Calculated properties

Ba3CrN4 (Pnma) was studied in r²SCAN, where its electron density-of-states effective mass equals 1.6 m0, its N_c at 300 K equals 5.1e+19 cm^-3, its energy separation to the next conduction band equals 0.00 eV, its m_h* equals 2.0 m0, its hole DOS mass m_dh equals 2.3 m0 and its hole effective density of states (Nv) at 300 K equals 8.9e+19 cm^-3.